When the (100) face of monoclinic Ni<sub>8</sub>PtV<sub>2</sub> (C2/m) (12.4-Å-thick slab) is calculated with WC, the vacuum work function is 4.4 eV.
We ran r2SCAN+SOC on the (010) surface of CaAu3Sn3 (P21/m) (7.0 Å film) and found that its vacuum work function is 4.2 eV.
When the (100) surface of Nb4Ru5Co (C2/m) (13.3 Å film) is calculated with r2SCAN, the vacuum work function is 3.7 eV.
We ran LDA on the (10-10) face of hexagonal Zn<sub>3</sub>PtSc<sub>3</sub>Si<sub>2</sub> (P-62m) (22.5-Å-thick slab) and found that its vacuum work function is 3.2 eV.
When the (10-10) surface of Sc2Ni3Zn (P63/mmc) (8.6 Å film) is calculated with r2SCAN+rVV10, the vacuum work function is 3.6 eV.
When the (100) surface of YbAu3 (Pmmn) (4.9 Å film) is calculated with PBEsol, the vacuum work function is 4.4 eV.
We ran r2SCAN on the (001) face of tetragonal ordered Zr<sub>0.5</sub>Ti<sub>0.5</sub>N (I4<sub>1</sub>/amd) (8.8-Å-thick slab) and found that its vacuum work function is 2.2 eV.
We ran PBEsol on the (100) face of tetragonal SnAg<sub>2</sub> (I4/mmm) (5.5-Å-thick slab) and found that its vacuum work function is 4.0 eV.
We ran HSE06 on the (100) face of tetragonal In<sub>2</sub>La<sub>4</sub>O (I4/mmm) (12.2-Å-thick slab) and found that its vacuum work function is 2.7 eV.
When the (10-10) face of trigonal Hf<sub>2</sub>N (P-3m1) (11.1-Å-thick slab) is calculated with r2SCAN, the vacuum work function is 3.7 eV.
When the (111) face of cubic Pd<sub>2</sub>P (Fm-3m) (19.6-Å-thick slab) is calculated with PBEsol, the vacuum work function is 4.4 eV.
We ran HSE06 on the (001) face of monoclinic Sn<sub>2</sub>In<sub>5</sub> (C2/m) (22.1-Å-thick slab) and found that its vacuum work function is 3.9 eV.
When a (010) film of Sc6SiSe5 (about 12 Å thick ({110} on the underlying cubic axes), with Fe for the outermost Sc) is calculated with HSE06, the vacuum work function is 4.6 eV.
When the (100) face of orthorhombic Ni<sub>2</sub>Pd (Immm) (6.5-Å-thick slab) is calculated with PBEsol, the vacuum work function is 4.7 eV.
When the (110) face of tetragonal Mo<sub>3</sub>Ti<sub>5</sub> (P4/mmm) (4.5-Å-thick slab) is calculated with LDA, the vacuum work function is 4.8 eV.
When the (100) face of orthorhombic Co<sub>2</sub>Ge (Pnma) (7.4-Å-thick slab) is calculated with PBEsol, the vacuum work function is 4.7 eV.